First-principles data

[BEEF-vdW] B3N2P (space group Fmm2), at 3 GPa: median photon energy of the optical transitions = 4.317 eV
[GGA-PBEsol] W2SrS6 (space group C2/m): median photon energy of the optical transitions = 2.483 eV
[DFT-LDA] wurtzite-stannite copper zinc silicon selenide: median photon energy of the optical transitions = 4.128 eV
[r²SCAN] magnesium hexafluorogermanate (space group P-31c): median photon energy of the optical transitions = 16.12 eV
[r²SCAN] Sr2Ca2AsBiO (space group I4mm), +1.5% biaxial strain in the (110) plane: median photon energy of the optical transitions = 4.035 eV, strain-induced change in total energy = 3.909 meV atom⁻¹, average in-plane stress (σ_xx + σ_yy)/2 (tensile > 0) = 1.597 GPa
[GGA-PBEsol] ZnMgSiO4 (space group Cm): median photon energy of the optical transitions = 10.41 eV
[LAK] La2RbCsO4 (space group P-6m2), -3% uniaxial strain along [1-100]: median photon energy of the optical transitions = 8.983 eV, strain-induced change in total energy = 7.910 meV atom⁻¹, uniaxial stress (tension positive) = -3.795 GPa
[GGA-PBEsol] TiCa2GeO6 (space group I4/m): median photon energy of the optical transitions = 7.469 eV
[r²SCAN] Pb4SSe2Te (space group Fmmm): median photon energy of the optical transitions = 2.735 eV, ΔE vs. I-4m2 order = -7.513 meV atom⁻¹
[SOGGA11] Bi2Ca5O2 (space group P4/mmm): median photon energy of the optical transitions = 3.833 eV
[r2SCAN+D3(BJ)] Zr2SOH2Br2 (space group Pm), +1.2% shear strain between [100] and [010]: median photon energy of the optical transitions = 6.006 eV, strain-induced change in total energy = 0.557 meV atom⁻¹, tangential stress = 0.853 GPa
[GGA-PBEsol] LaF3 (space group P63/mmc), +2% uniaxial strain along [0001], other dimensions held: median photon energy of the optical transitions = 11.15 eV, strain-induced change in total energy = 3.321 meV atom⁻¹, uniaxial stress (tension positive) = 4.588 GPa
[HSE06+BSE] Mg2Ta2O7 (space group C2/m), -1.5% uniaxial strain along [100]: median photon energy of the optical transitions = 9.026 eV
[GGA-PBEsol] Zn8S5Se2Te (space group P3m1), +1.5% biaxial strain in the (0001) plane, other dimensions held: median photon energy of the optical transitions = 5.386 eV, strain-induced change in total energy = 4.032 meV atom⁻¹, average in-plane stress (σ_xx + σ_yy)/2 (tensile > 0) = 2.352 GPa
[PBEsol+D3(BJ)] Al4Ga4P5As3 (space group Pmm2), at 8 GPa: median photon energy of the optical transitions = 4.600 eV
[r²SCAN] SbN3 (space group R3): median photon energy of the optical transitions = 3.877 eV
[HSE06+BSE] Ga2SrP2 (space group P6_3/mmc), on the lattice of SrAl2P2: median photon energy of the optical transitions = 3.667 eV
[mTASK] barium zincate (space group P4/nmm): median photon energy of the optical transitions = 10.50 eV
[mBJ] Ni2In-type strontium fluoride (space group P6_3/mmc): median photon energy of the optical transitions = 19.37 eV
[HSE06+BSE] CdLi4N2 (space group C2/m), +1.2% biaxial strain in the (0001) plane: median photon energy of the optical transitions = 4.192 eV
[r2SCAN+D3(BJ)] PoBiBr (space group P3m1), +3% uniaxial strain along [11-20], other dimensions held: median photon energy of the optical transitions = 3.315 eV, strain-induced change in total energy = 4.885 meV atom⁻¹, uniaxial stress (tension positive) = 1.482 GPa
[r²SCAN] TiMgCl6 (space group R-3): median photon energy of the optical transitions = 5.367 eV
[MS2] AgY5Se8 (space group I-4): median photon energy of the optical transitions = 4.546 eV
[TM] NaCuSe (space group Cmme), +2% biaxial strain in the (001) plane: median photon energy of the optical transitions = 4.512 eV, strain-induced change in total energy = 3.506 meV atom⁻¹, average in-plane stress (σ_xx + σ_yy)/2 (tensile > 0) = 0.688 GPa